HSE06 gives a native N interstitial in zincblende boron nitride (charge +1, spin 1, about D2d symmetry, nucleus: B with 4 N at 1.49 to 1.57 Å, 1.49 Å from the atom with the most spin, mean of 4 alike) an e²qQ/h for ¹¹B of 1.13 MHz, an EFG asymmetry parameter η of 0.57, a spin density integrated over the atom's Voronoi cell of 0.031 electrons, a local s-channel spin population (PAW-sphere projection) of 0.004 electrons and a p contribution to the site's PAW-sphere spin magnetisation of 0.020 electrons.

r2SCAN on HSE06 geometries predicts that a pair made of a substitutional B atom and a substitutional Zn atom in elemental silicon (charge 0, spin 1/2, about Cs symmetry, nucleus: B with 3 Si at 2.04 Å, part of the defect, 4.29 Å from the atom with the most spin) (remark: the ground state is unsure; probably depends on the cell's size) has an e²qQ/h for ¹¹B of 3.55 MHz and a spin density integrated over the atom's Voronoi cell of 0.011 electrons.

HSE06 predicts that a pair made of a B atom occupying a Si lattice site and a N vacancy in beta-trisilicon tetranitride (charge +1, spin 1/2, on the N site with 3 Si at a mean 1.73 Å, about Cs symmetry, nucleus: B with 3 N at 1.47 to 1.50 Å, part of the defect, 3.67 Å from the atom with the most spin) (remark: this charge is never the stable one) has an e²qQ/h for ¹¹B of 3.40 MHz, an EFG asymmetry parameter η of 0.03, a spin density integrated over the atom's Voronoi cell of 0.016 electrons and a p contribution to the site's PAW-sphere spin magnetisation of -0.001 electrons.

HSE06 predicts that a pair made of a B atom occupying a Si lattice site and a P atom occupying a Si lattice site in alpha-quartz silicon dioxide (charge +1, spin 1/2, about C1 symmetry, nucleus: B with 4 O at 1.39 to 1.51 Å, part of the defect, 1.47 Å from the atom with the most spin) has an e²qQ/h for ¹¹B of -1.15 MHz, an EFG asymmetry parameter η of 0.15, a spin density integrated over the atom's Voronoi cell of -0.018 electrons, a local s-channel spin population (PAW-sphere projection) of -0.004 electrons and a p contribution to the site's PAW-sphere spin magnetisation of -0.014 electrons.